DFT results

crystal & space group & case & functional & remark & result \\
\hline
pristine α-Al2O3(0001) & - & C atom (bonded to H and 2 C) of intact adsorbed hexafluoroacetylacetone (enol), coverage 0.73 × 10¹⁴ cm⁻² & PBEsol ΔSCF on r2SCAN+rVV10 geometries & not checked against measurements; at best metastable, as a reacted form is lower; a bond of the surface opens & core-level C 1s binding-energy shift (relative to C bonded to H and 2 C in gaseous Hhfac) -1.68 eV \\
amorphous HfO2 with 6.7 OH per nm² & - & C atom (in C3H7Cl2Si; bonded to 2 H and 2 C) of reacted Si(nPr)Cl3 (split into C3H7Cl2Si (on O) and Cl (on Hf)), coverage 0.84 per nm² & HSE06 ΔSCF on r2SCAN+rVV10 geometries & not checked against measurements; one small patch, and a learned potential made the glass; other products may be lower & core-level C 1s binding-energy shift (relative to C bonded to 2 H and 2 C in gaseous Si(nPr)Cl3) -1.42 eV \\
adsorbate-free Ru(0001) & - & C atom (bonded to 3 H and C; C-C 1.53 Å) of intact adsorbed AlEt3, coverage 0.99 × 10¹⁴ cm⁻² & PBEsol ΔSCF on r2SCAN+rVV10 geometries & not checked against measurements; partly dissociated, with a bond stretched by over 18% & core-level C 1s binding-energy shift (relative to C bonded to 3 H and C in gaseous AlEt3, after adding the adsorbate-free surface's work function) -0.82 eV \\
hydroxylated α-cristobalite SiO2(101) (single silanols, 4.9 OH/nm²) & - & C atom (in C8H20MoN3; bonded to 3 H and C; one of 6 alike) of the adsorbed product of the step O-Mo(NtBu)2(NMe2)* + NH3 → O-Mo(NtBu)2(NH2)* + HNMe2 (earlier: Mo(NtBu)2(NMe2)2 binds at O-H and loses NMe2 as HNMe2), coverage 0.61 × 10¹⁴ cm⁻² & HSE06 ΔSCF on r2SCAN+rVV10 geometries & not checked against measurements; the product may have lower forms & core-level C 1s binding-energy shift (relative to C bonded to 3 H and C in gaseous Mo(NtBu)2(NMe2)2) 0.31 eV \\
clean TiN(100) & - & C atom (bonded to 2 H and 2 C; one of 2 alike) of intact adsorbed tricarbonyl(1,3-cyclohexadiene)ruthenium, coverage 0.86 × 10¹⁴ cm⁻² & r2SCAN ΔSCF on r2SCAN+rVV10 geometries & not checked against measurements; the hole is probably overscreened in this small cell; a charge-transfer final state, so the main line may lie higher & core-level C 1s binding-energy shift (relative to C bonded to 2 H and 2 C in gaseous Ru(chd)(CO)3, after adding the adsorbate-free surface's work function) -2.23 eV; final-state (screening) part of the C 1s shift (relative to C bonded to 2 H and 2 C in gaseous Ru(chd)(CO)3, after adding the adsorbate-free surface's work function) -1.31 eV \\
diamond cubic Si & Fd-3m & Sb on Si's site next to interstitial C, charge -1, atom: C with 3 Si at 1.77 to 1.79 Å, part of the defect & r2SCAN ΔSCF & such values missed their lab check; one k-point can split like atoms by about 0.3 eV & core-level C 1s binding-energy shift (relative to C on Si's site at charge 0) -2.95 eV; initial-state part of the C 1s shift (relative to C on Si's site at charge 0) -2.89 eV; final-state (screening) part of the C 1s shift (relative to C on Si's site at charge 0) -0.06 eV \\
adsorbate-free Mo(110) & - & C atom (in C10H14CuO4; bonded to H and 2 C, and to Mo of the surface) of the adsorbed product of the step Cu(acac)2 → Cu(acac)* + acac*, coverage 0.89 × 10¹⁴ cm⁻² & r2SCAN ΔSCF on r2SCAN+rVV10 geometries & not checked against measurements; the product may have lower forms & core-level C 1s binding-energy shift (relative to C bonded to 4 H in gaseous CH4, after adding the adsorbate-free surface's work function) -2.03 eV; initial-state part of the C 1s shift (relative to C bonded to 4 H in gaseous CH4, after adding the adsorbate-free surface's work function) 2.09 eV; final-state (screening) part of the C 1s shift (relative to C bonded to 4 H in gaseous CH4, after adding the adsorbate-free surface's work function) -4.12 eV \\
bare RuAl(110) & - & C atom (bonded to H and 2 C, and to Ru of the surface; one of 2 alike) of intact adsorbed CoCp2, coverage 1.00 per nm² & r2SCAN ΔSCF on r2SCAN+rVV10 geometries & not checked against measurements; partly dissociated, with a bond stretched by over 18%; at best metastable, as a reacted form is lower & core-level C 1s binding-energy shift (relative to C bonded to 4 H in gaseous CH4, after adding the adsorbate-free surface's work function) -2.19 eV; initial-state part of the C 1s shift (relative to C bonded to 4 H in gaseous CH4, after adding the adsorbate-free surface's work function) 2.02 eV; final-state (screening) part of the C 1s shift (relative to C bonded to 4 H in gaseous CH4, after adding the adsorbate-free surface's work function) -4.21 eV \\
adsorbate-free W(110) & - & C atom (bonded to 3 F and C; C-F 1.34 to 1.35 Å, C-C 1.51 Å) of intact adsorbed hexafluoroacetylacetone (enol), coverage 0.88 × 10¹⁴ cm⁻² & RPBE ΔSCF on r2SCAN+rVV10 geometries & not checked against measurements & core-level C 1s binding-energy shift (relative to C bonded to 3 F and C in gaseous Hhfac, 1.32, 1.34, 1.35 and 1.54 Å from its heavy neighbours, after adding the adsorbate-free surface's work function) -2.47 eV \\
clean CoSi2(111) surface with Si–Co–Si trilayer termination & - & C atom (bonded to O and Co, and to Co of the surface) of intact adsorbed CoCp(CO)2, coverage 0.91 × 10¹⁴ cm⁻² & PBEsol ΔSCF on r2SCAN+rVV10 geometries & not checked against measurements; partly dissociated, with a bond stretched by over 18% & core-level C 1s binding-energy shift (relative to C bonded to O and Co in gaseous CoCp(CO)2, after adding the adsorbate-free surface's work function) -1.79 eV \\